Computed values

Calculations on Se on Ge's site at the Lomer edge dislocation in Ge (Fd-3m) (Burgers vector 1/2⟨110⟩, line along ⟨110⟩, glide plane (001), core structure: 5/7 ring, one defect per 16.1 Å of line) with HSE06 on r2SCAN geometries (remark: the same calculation in r2SCAN missed its lab check in Si; may be much too strong, as the cell's other dislocations add to the shear; an electronic state is unsure; the crystal between the cell's cores is strongly sheared) yield a binding energy to the dislocation (positive if they attract, Fermi level 0.05 eV above the valence band) of 0.73 eV and a binding energy to the dislocation (positive if they attract, Fermi level 0.14 eV above the valence band) of 0.73 eV. Calculations on Cd on Al's site at the threading edge (a-type) dislocation in aluminum nitride (AlN) (P6₃mc) (Burgers vector 1/3⟨11-20⟩, line along [0001], glide plane (1-100), core structure: 4 ring, one defect per 10.0 Å of line) with HSE06 on r2SCAN geometries (remark: the same calculation in r2SCAN missed its lab check in Si; the clean core has a lower form, which was corrected for) yield a binding energy to the dislocation (positive if they attract, charge -1) of 2.21 eV and a binding energy to the dislocation (positive if they attract, charge 0) of 2.66 eV. With dielectric-dependent r2SCAN hybrid on r2SCAN geometries, we obtain for Sc on Si's site at the Si core of the Lomer edge dislocation in silicon carbide (SiC) (F4̄3m) (Burgers vector 1/2⟨110⟩, line along ⟨110⟩, glide plane (001), core structure: 5/7 ring, one defect per 12.3 Å of line) (remark: the same calculation in r2SCAN missed its lab check in Si; the crystal between the cell's cores is strongly sheared) a binding energy to the dislocation (positive if they attract, charge -1) of 2.26 eV. Calculations on Sb on Al's site at the Sb core of the 30° Shockley partial in aluminum antimonide (AlSb) (F4̄3m) (Burgers vector 1/6⟨112⟩, line along ⟨110⟩, glide plane (111), core structure: glide set, with its core atoms paired along the line, one defect per 17.5 Å of line) with DFT-r2SCAN (remark: this method missed its lab check in Si; includes the potential of a charged line, which depends on the cell) yield a binding energy to the dislocation (positive if they attract, Fermi level 0.14 eV above the valence band) of 0.10 eV and a binding energy to the dislocation (positive if they attract, Fermi level 0.78 eV above the valence band) of 1.03 eV. Calculations on S on Sb's site at the Sb core of the 30° Shockley partial in gallium antimonide (GaSb) (F4̄3m) (Burgers vector 1/6⟨112⟩, line along ⟨110⟩, glide plane (111), core structure: glide set, with its core atoms paired along the line, one defect per 17.3 Å of line) with HSE06 on r2SCAN geometries (remark: the same calculation in r2SCAN missed its lab check in Si; includes the potential of a charged line, which depends on the cell; an electronic state is unsure) yield a binding energy to the dislocation (positive if they attract, Fermi level 0.1 eV above the valence band) of 0.26 eV and a binding energy to the dislocation (positive if they attract, Fermi level 0.65 eV above the valence band) of 1.28 eV. With dielectric-dependent r2SCAN hybrid on r2SCAN geometries, we obtain for Fe on In's site at the In core of the 30° Shockley partial in indium phosphide (InP) (F4̄3m) (Burgers vector 1/6⟨112⟩, line along ⟨110⟩, glide plane (111), core structure: glide set, with its core atoms paired along the line, one defect per 16.7 Å of line) (remark: the same calculation in r2SCAN missed its lab check in Si; includes the potential of a charged line, which depends on the cell) a binding energy to the dislocation (positive if they attract, Fermi level 65% of the way up the gap, charge +1 at the core and -1 in the bulk) of 0.54 eV. With r2SCAN on PBEsol geometries, we obtain for Sb on Nb's site at the 1/2⟨111⟩ edge dislocation in niobium (Nb) (Im3̄m) (1/2⟨111⟩(110) slip system, dislocation line along ⟨112⟩, one defect every 8.0 Å along the dislocation) (remark: this method missed its lab check in other metals) a binding energy to the dislocation (positive if they attract) of 0.00 eV. Calculations on Cr on Ta's site at the ⟨100⟩ edge dislocation in Ta (Im-3m) (Burgers vector ⟨100⟩, line along ⟨011⟩, glide plane (011), one defect per 9.3 Å of line) with RPBE on PBEsol geometries (remark: the same calculation in r2SCAN missed its lab check) yield a binding energy to the dislocation (positive if they attract) of 1.17 eV.